Computed values

r2SCAN+rVV10 run on B_1 on Co(0001) (remark: not checked against measurements) finished: adatom adsorption energy, E_ads = E(slab+atom) − E(slab) − E(atom) = -5.482 eV
optB88-vdW//rev-vdW-DF2 run on Rh(CH3C(O)CHC(CH2)O)(CO)2(ads) → Rh(CO)2(ads) + CH3C(O)CHC(CH2)O(ads) on Rh(111) (remark: the same calculation in rev-vdW-DF2 missed its lab check; DFT didn't follow the whole path) finished: E_a from the adsorbed reactant = 1.01 eV
HSE06 on r2SCAN geometries run on R3m-phase InGaZnO4 doped on the O site at Se/(Se + O) = 6.25 at.% (3.1×10²¹ Se atoms/cm³), crystal with Ga and Zn in separate layers, periodic array of neutral dopants, site beside 1 Ga and 3 Zn, at the undoped r2SCAN lattice, site symmetry 3m, no spin-orbit coupling (remark: not checked against measurements) finished: calculated band gap of the pristine host = 2.996 eV
r2SCAN+rVV10 run on alpha-AlF3(11-20), reaction Al(NH3)* + 3 F* → Al vacancy + AlF3(NH3)(g) at a top Al atom (originally bonded to 5 F), 1.39 nm² surface cell (remark: not checked against measurements) finished: desorption energy (E_des) of the etch product = 4.63 eV
LDA run on rutile TiO2 with 1 Ti replaced by Al and 1 by Ta in a supercell of 8 formula units, most stable configuration found, (110)-oriented film coherently strained on SnO2, Cm symmetry, ideal rutile axes with a ≤ b (remark: the same calculation in PBEsol on the r2SCAN+rVV10 structure missed its lab check; functionals give different space groups; for one orientation of the dopants) finished: ε_∞ along a = 6.33, relative permittivity at optical frequencies for E ∥ b = 6.33, ε^∞_cc = 6.57
one-shot HSE06 on r2SCAN+rVV10 orbitals and geometries run on unsupported ultrathin film of alpha-phase Al2O3 (corundum, R-3c) consisting of 5 cation layers parallel to (0001), indices in the a, b, c = 4.8, 4.8, 13.0 Å setting, adsorbate-free (remark: this method missed its lab check; the k-mesh can miss a band edge) finished: mean bulk-based ionization potential (IP) of the top and bottom surfaces = 7.62 eV
rev-vdW-DF2 run on 4-layer stack of BN in Ab Bc Ab Bc stacking, stacking listed bottom to top, anions in uppercase (remark: not checked against measurements) finished: interlayer distance between the facing atomic planes of layers 1 and 2 from the bottom = 3.272 Å, interlayer distance between the facing atomic planes of layers 2 and 3 from the bottom = 3.259 Å, interlayer distance between the facing atomic planes of layers 3 and 4 from the bottom = 3.270 Å
r2SCAN run on α-quartz silicon(IV) oxide, silicon-site zinc, net spin moment: 0 μB for charge 0, 1 μB for charge -1 (remark: the spin is unsure; this method missed its lab check) finished: (0/−) thermodynamic transition level above the valence band edge = 0.78 eV, (0/−) thermodynamic transition level below the conduction band edge = 5.83 eV
r2SCAN run on a-In–Ga–Zn–O with cation ratio In:Ga:Zn = 2:1:2, In atom (bonded to 5 O; to 6 O without the defect; 2.66 Å from the defect) at an O vacancy (charge 0; the missing O was bonded to 1 In and 2 Ga; nearest metals Ga at 1.6 Å, Ga at 1.6 Å, In at 2.7 Å, Ga at 3.2 Å and Zn at 3.3 Å) (remark: not checked against measurements; a learned potential made the glass; with the core hole its sign may differ) finished: In 1s XPS binding energy shift (initial-state approximation) referenced to the mean of all In sites in the defect-free film = -0.09 eV, defect-induced initial-state shift in the In 1s binding energy of the same atom = -0.13 eV
r2SCAN run on NbSi2(10-10) (C40 phase) with a clean, flat Si-terminated surface, cut with its top layer 0.66 Å above the next (Si) layer, termination variant 1, primitive surface cell (remark: not checked against measurements) finished: interband share of electron reflection = 0.17
LDA run on rutile TiO2 with 2 Al for Ti and 1 O vacancy in 8 formula units, lowest arrangement found, (001) film at -2% biaxial strain, space group Cm, the ideal rutile cell's axes a ≤ b, single domain at 0 K and fixed strain (remark: the same calculation in r2SCAN+rVV10 missed its lab check; undoped rutile TiO2 comes out much too soft) finished: large-signal out-of-plane permittivity over ±1 MV/cm = 62.2, field-induced polarization perpendicular to the film at 1 MV/cm, for the stiffer field polarity = 5.22 μC/cm2, capacitive energy density at 1 MV/cm (E ⊥ film plane, stiffer bias direction) = 2.56 J/cm³
RPBE//r2SCAN+rVV10 run on (001) CuCl2, reaction Cu* + en(g) → Cu(en)* (en = ethylenediamine) at a top Cu atom (originally bonded to 4 Cl), 1.67 nm² surface cell (remark: not checked against measurements; a lower magnetic state may exist; its electronic state is in doubt) finished: reaction energy of the ligand's uptake = -0.22 eV
r2SCAN ΔSCF on r2SCAN+rVV10 geometries run on Ru(0001) slab with an ordered (2×2) overlayer of O adatoms in threefold hcp positions (¼ monolayer), O atom (bonded to C, and to 2 Ru of the surface) of intact adsorbed HCHO, areal coverage of 0.99 per square nanometer finished: O 1s core-level binding energy (CLBE, Fermi-level reference, aligned to one measured peak) = 530.50 eV
r2SCAN run on a-In–Ga–Zn–O with cation ratio In:Ga:Zn = 1:3:6, Ga atom (bonded to 4 O; 3.73 Å from the defect) at an O vacancy holding two H (charge 0; as two H on metals; the missing O was bonded to 1 Ga and 3 Zn; nearest metals Zn at 2.0 Å, Zn at 2.1 Å, Ga at 2.6 Å, Zn at 2.8 Å and Zn at 3.3 Å) (remark: not checked against measurements; a learned potential made the glass; with the core hole its sign may differ) finished: Ga 1s XPS binding energy shift (initial-state approximation) referenced to the mean of all Ga sites in the defect-free film = 0.50 eV, defect-induced initial-state shift in the Ga 1s binding energy of the same atom = -0.09 eV
r2SCAN + Boltzmann transport with a constant relaxation time run on Au3Rb2 (Immm), structure optimized with r2SCAN, axes chosen so that c > b > a (remark: this method missed its lab check on Hall coefficients for a constant mean free path; so anisotropic that a polycrystal's value can lie far from the mean) finished: ordinary R_H at 295 K (H ∥ a, low-field limit, negative if electron-like) = -4.49 ×10⁻¹⁰ m³/C, ordinary Hall coefficient for B ∥ b and ω_cτ ≪ 1 at 295 K (R_H < 0 for electrons) = -5.15 ×10⁻¹⁰ m³/C, initial slope dρ_H/dB of the ordinary Hall resistivity at 295 K for B ∥ c (negative if electron-like) = 0.379 ×10⁻¹⁰ m³/C, direction-averaged ordinary low-field Hall coefficient R_H at 295 K (negative for electrons) = -3.09 ×10⁻¹⁰ m³/C
r2SCAN+rVV10 run on free-standing (011) slab of polar orthorhombic (Pca21) Hf0.5Zr0.5O2 with 12 cation layers, polar along c, Hf and Zr ordered in alternate layers, positive face carrying 1 extra OH⁻ and negative face 1 extra H⁺ per 37 Å² (remark: not checked against measurements; sensitive to the arrangement of H; the k-mesh can miss a band edge) finished: ionisation energy of the positively polarised face = 7.04 eV, ionisation energy at the polarisation's negative face = 5.64 eV, electron affinity of the positive polar surface = 3.20 eV, E_ea (negatively polarised face) = 1.81 eV, calculated E_gap (counting any surface states) = 3.8 eV
r2SCAN-D4/SMD//B3LYP-D4 run on Si-O bond-breaking step in wet etching of low-k OSG (modeled by the Si(CH3)2(OH)-OH cluster) by HF plus H3O⁺ in water, microsolvated by 3 additional H2O, c(preassociated etchant) = 1 mol/L, direct path without an adduct (remark: this method missed its lab check) finished: ΔG(separated reactants → reactant complex) at 25 °C = 11.0 kJ/mol, Gibbs free energy of the transition state (Si–F formation, Si–O cleavage, 3 H transfers) relative to the separated reactants at 25 °C = 56.4 kJ/mol, Gibbs energy ΔG of the post-reactive complex relative to the reactants at infinite separation (25 °C) = -13.8 kJ/mol
r2SCAN+rVV10 run on capacitor at V = 0 (film: wurtzite Al0.67Sc0.33N (0001), both electrodes: TiN (111) with Ti termination), 8 cation planes thick, ordered alloy with zigzag chains of the rarer cation, rock-salt TiN strained to fit the film, abrupt single-domain model, with 1 N added for each outermost cation at its top interface, polarized toward the top interface, at the interface that the polarization points away from (remark: not checked against measurements; the electrode is strained by up to 5.6%) finished: number of contacts per unit area between film N and electrode Ti atoms = 25.3 per nm², minimum distance between N in the film and Ti in the electrode = 2.19 Å, average N(film)–Ti(electrode) contact distance = 2.30 Å, number of contacts per unit area between film Al and electrode Ti atoms = 14.5 per nm², minimum distance between Al in the film and Ti in the electrode = 2.63 Å, average Al(film)–Ti(electrode) contact distance = 2.87 Å
RPBE on rescaled rev-vdW-DF2 geometries run on subsurface F interstitial in Al3Sc(111) (Al/Sc termination), F in its lowest-energy position at 2.15–4.3 Å depth, 1.1 atoms nm⁻² (remark: the same calculation in rev-vdW-DF2 missed its lab check on pure metals) finished: formation energy of absorbed fluorine from HF(g) with ½ H2(g) as byproduct (negative means exothermic) = 0.80 eV, E_rel with respect to F_ads = 2.29 eV
transition-state theory on ωB97M-V//r2SCAN+rVV10 run on hydroxylated monoclinic HfO2(001), with 7.6 bridging OH per nm², reaction O-H* + MoO2Cl2 → O-MoO2Cl* + HCl (first ligand exchange), 1.06 nm² cell (remark: r2SCAN+rVV10 missed its lab check on barriers; a lower path may exist) finished: base-10 logarithm of the rate constant (s⁻¹) at 100 °C, with the adsorbed state as the initial state = -9.8, base-10 logarithm of the rate constant (s⁻¹) at 200 °C, with the adsorbed state as the initial state = -4.7, base-10 logarithm of the rate constant (s⁻¹) at 300 °C, with the adsorbed state as the initial state = -1.4, base-10 logarithm of the rate constant (s⁻¹) at 400 °C, with the adsorbed state as the initial state = 0.9
HSE06 run on B1 magnesium monoxide, interstitial chromium, μ_i = μ_i(pure element) for every species (remark: a lower state may be missing; a hybrid suits this metal reservoir poorly; not checked against measurements) finished: defect formation enthalpy with the Fermi energy at midgap = 7.94 eV, most stable charge state with the Fermi level at midgap = 2 e, formation energy at the VBM for charge state +2 = 1.40 eV, formation energy at the VBM for charge state +1 = 5.23 eV, formation energy at the VBM for charge state 0 = 10.96 eV
PBE0-D3(BJ) run on gas-phase reaction ZrCl4 + H2O → ZrCl3(OH) + HCl finished: imaginary frequency of the transition state (absolute value) = 454 cm⁻¹, O-H distance of the breaking bond at the TS = 1.388 Å, Zr-Cl distance of the breaking bond at the TS = 2.802 Å, forming Cl-H bond length in the transition state = 1.417 Å, forming Zr-O bond length in the transition state = 2.021 Å
r2SCAN with semicore states run on amorphous In-Ga-Zn oxide (In:Ga:Zn = 1:1:2), O atom (bonded to 1 In, 1 Ga and 1 Zn at 1.82 to 2.19 Å), defect-free, quenched sample 5 (remark: such values missed their lab check; a learned potential made the glass) finished: C_Q(¹⁷O) = 4.66 MHz
HISS run on P substituting for the Si atom at a dangling-bond site (three Si back bonds) near the HfO2/Si(001) interface, at a depth of 0.7 Å in Si, measured from interface 2 between its lower (001) face and HfO2 (remark: one site in one model; shallow levels aren't counted) finished: equilibrium charge state for any Fermi level position in the Si gap = 0.00 e
PBEsol run on ZrO2 in the tetragonal P42/nmc structure with Al replacing 6.25% of the cations, charge-balanced by vacancies on 1.56% of the O sites, coherent with the (001) plane of the polar phase at -3% biaxial strain, in its own most stable orientation, one SQS supercell (Zr30Al2O63) (remark: the same calculation in r2SCAN+rVV10 missed its lab check) finished: energy relative to the polar orthorhombic Pca2_1 film = -34.4 meV per formula unit
r2SCAN run on a-In–Ga–Zn–O with cation ratio In:Ga:Zn = 4:2:3, O atom (bonded to 3 In and 1 Ga; 3.26 Å from the defect) at an O vacancy holding one H (charge +1; as H on metal; the missing O was bonded to 2 In and 2 Zn; nearest metals In at 2.0 Å, Zn at 2.2 Å, In at 2.3 Å, Zn at 2.6 Å and In at 3.4 Å) (remark: not checked against measurements; a learned potential made the glass; without the cell's charged background, about 0.2 eV higher per unit of positive charge; with the core hole its sign may differ) finished: O 1s XPS binding energy shift (initial-state approximation) referenced to the mean of all O sites in the defect-free film = 0.38 eV, defect-induced initial-state shift in the O 1s binding energy of the same atom = 0.01 eV
LAK on r2SCAN geometries run on amorphous InGaZnO4, O atom (bonded to 1 In, 1 Ga and 2 Zn; 2.96 Å from the defect) at an O vacancy holding one H (charge +1; as H on metal; the missing O was bonded to 3 In and 1 Zn; nearest metals Zn at 1.8 Å, In at 2.2 Å, In at 2.3 Å, In at 2.5 Å and Zn at 3.0 Å) (remark: such values missed their lab check; a learned potential made the glass) finished: C_Q(¹⁷O) = 3.78 MHz
PBEsol run on Cu (copper) (Fm-3m), adsorbed atomic Cl on the (100) surface, Cl adsorbed at the step and coordinated to 2 Cu in the edge row and 2 Cu in the terrace, on unreconstructed stepped (9 -1 1) with 11.4 Å terraces and steps parallel to [011], one Cl every 7.6 Å along the step (remark: converged only to about 0.04 eV) finished: change in work function (Φ − Φ_clean) = 0.07 eV
r2SCAN+rVV10 run on vitreous AlN, one N2 molecule, site of lowest insertion energy in one supercell, nearest atom of the unperturbed glass 2.11 Å from its center, tightest contact N–Al 1.90 Å, thermal motion neglected (remark: a learned potential made the glass; for the intact gas, which may also react with the glass; the gas is partly an ion, which semilocal DFT favours) finished: largest harmonic wavenumber of the guest species with the host immobilized = 2060 cm⁻¹, 2nd largest harmonic wavenumber of the guest species with the host immobilized = 490 cm⁻¹, harmonic vibrational frequency of the guest's 3rd highest mode with the glass atoms frozen = 400 cm⁻¹, 4th highest harmonic vibrational wavenumber of the guest in the rigid glass = 350 cm⁻¹, 5th highest harmonic vibrational wavenumber of the guest in the rigid glass = 280 cm⁻¹, 6th highest harmonic vibrational wavenumber of the guest in the rigid glass = 180 cm⁻¹
optB88-vdW//rev-vdW-DF2 run on the reaction CH2CHCHCH* → CHCHCHCH* + H* on Mo(110) (remark: the same calculation in rev-vdW-DF2 missed its lab check) finished: E_a from the adsorbed reactant = 0.33 eV
ωB97X-D3(BJ) run on gaseous ZrCpMe3⁻, doublet, anion of: (cyclopentadienyl)trimethylzirconium finished: minimum stockholder (Hirshfeld) spin population summed over the atoms of one methyl ligand = 0.03, highest Hirshfeld spin population on one methyl ligand = 0.04
r2SCAN run on a-In–Ga–Zn–O with cation ratio In:Ga:Zn = 3:1:2, Zn atom (bonded to 5 O; 3.27 Å from the defect) at interstitial H (charge -1; as a hydroxyl; nearest metals Zn at 2.3 Å, Zn at 2.5 Å, In at 2.8 Å, In at 2.8 Å and Zn at 2.9 Å) (remark: not checked against measurements; a learned potential made the glass; it may ionize in a larger cell; metals trap two of the electrons, and in HSE06 such forms are almost never as stable as charge +1; without the cell's charged background, about 0.2 eV higher per unit of positive charge; with the core hole its sign may differ) finished: Zn 1s XPS binding energy shift (initial-state approximation) referenced to the mean of all Zn sites in the defect-free film = 0.21 eV, defect-induced initial-state shift in the Zn 1s binding energy of the same atom = 0.14 eV